Simulation summary

## AgCuAl2Se4 (I-42m)
DFT (LDA) results
average electron effective mass: 0.10 m0

## ScZr4Mg (Cmmm)
DFT-r2SCAN results
lowest optical-branch frequency at the BZ center (negative for an imaginary mode): 65.37 1/cm

## Zr4CN3 (R-3m)
PET-MAD-S 1.6 (machine-learned potential) results
remark: without LO-TO splitting
highest phonon wavenumber at q = 0 (without LO–TO splitting): 560 1/cm

## In4P2AsSb (I-4)
PET-OMAD-S (machine-learned potential) results
bulk modulus: 53 GPa

## ordered Sn0.2Si0.3Ge0.5 (R3m)
PET-OMat-S (machine-learned potential) results
cell volume per atom: 25.0 Å3/atom

## PdAg7 (Fm-3m)
DFT-PBEsol results
bulk resistivity at room temperature: 2.0 micro-ohm cm

## Hf2MnRh (P4/mmm), -0.8% uniaxial strain along [110]
DFT-r2SCAN results
cell volume per atom: 16.2 Å3/atom

## MoSi2-type Au2Al (I4/mmm), +2% biaxial strain in the (110) plane
DFT-PBEsol results
computed electronic band gap: 0.00 eV
expt.: unstrained Au2Al (phase not stated): band gap = 0 eV (metallic, no gap)

## ordered In0.4Al0.6P (I-4m2), at 1 GPa
DFT-HSE06 results
computed direct band gap: 2.099 eV

## RuRh3Al4 (Pmmm)
DFT-HSE06 results
bulk modulus: 222 GPa

## ordered Sc0.5In0.5N (R3m), -1.5% biaxial strain in the (0001) plane
DD-RSH-CAM results
computed electronic band gap: 2.38 eV

## L12 ZrRh3 (Pm-3m)
PET-OMAD-S (machine-learned potential) results
lowest optical-branch frequency at the BZ center (negative for an imaginary mode): 155.0 1/cm